solid Ta(C15H28N3)2(C3H9NSi)(NMe2) (C15H28N3 has SMILES CN(C)C(=NC1CCCCC1)[N-]C1CCCCC1, C3H9NSi has SMILES C[Si](C)(C)[N-2]), molecular crystal, space group P21/c, 4 formula units per primitive cell / PBE0-D4//rev-vdW-DF2 (remark: the same calculation in rev-vdW-DF2 missed its lab check on differences between like compounds) / static sublimation energy without vibrational contributions: 153.1 kJ/mol / ΔH_sub(298 K) estimated as ΔE_static − 2RT: 148.1 kJ/mol / ΔE_disp (D4 part of the static sublimation energy): 188.7 kJ/mol
sublimation Fe2(ptac)4(OEt)2(s) → Fe2(ptac)4(OEt)2(g), molecular crystal, space group P-1, 1 formula unit per primitive cell / PBE0-D4//rev-vdW-DF2 (remark: the same calculation in rev-vdW-DF2 missed its lab check on differences between like compounds) / static sublimation energy without vibrational contributions: 152.3 kJ/mol / ΔH_sub(298 K) estimated as ΔE_static − 2RT: 147.4 kJ/mol / ΔE_disp (D4 part of the static sublimation energy): 160.4 kJ/mol